DFT results

DFT-r2SCAN gives HfWRe2N6 (C2221) an enthalpy of formation of -0.8 eV per atom.
DFT-r2SCAN gives YSbS3 (Pnma) an enthalpy of formation of -1.3 eV per atom.
DFT-r2SCAN gives rock-salt ZrC (No. 225) an enthalpy of formation of -1.0 eV per atom. Measurements on it find a formation enthalpy of -196.65 kJ/mol (298 K).
DFT-r2SCAN predicts that monoclinic Hf2Te (No. 12) has an enthalpy of formation of -0.6 eV per atom.
r²SCAN+rVV10 gives triclinic Mg2Zn5Al2O14H14Br4Cl2F4 (No. 1) an enthalpy of formation of -1.7 eV per atom.
r²SCANh gives monoclinic BaSeF (No. 12) an enthalpy of formation of -2.9 eV per atom.
DFT-r2SCAN gives Mg3TaO2N2 (R-3m) an enthalpy of formation of -2.1 eV per atom.
DFT-r2SCAN gives monoclinic Li4NbO4 (No. 13) an enthalpy of formation of -2.3 eV per atom.
DFT-r2SCAN predicts that NdCd4 (Imma) has an enthalpy of formation of -0.3 eV per atom.
DFT-r2SCAN gives orthorhombic NaCdSb (No. 62) an enthalpy of formation of -0.4 eV per atom.
DFT-r2SCAN predicts that rhombohedral Ti4Ag9C3 (No. 166) has an enthalpy of formation of -0.4 eV per atom.
rev-vdW-DF2 predicts that orthorhombic Li3Mo2Ir6Ga (No. 71) has an enthalpy of formation of -0.3 eV per atom.
DFT-HSE06 gives orthorhombic Be3Se2S (No. 36) an enthalpy of formation of -1.0 eV per atom.
r²SCAN+rVV10 gives orthorhombic ScIrTe (No. 62) an enthalpy of formation of -0.8 eV per atom.
r²SCANh gives trigonal La14Ti12O45 (No. 149) an enthalpy of formation of -3.6 eV per atom.
DFT-r2SCAN predicts that orthorhombic LiAgSc2S4 (No. 74) has an enthalpy of formation of -1.7 eV per atom.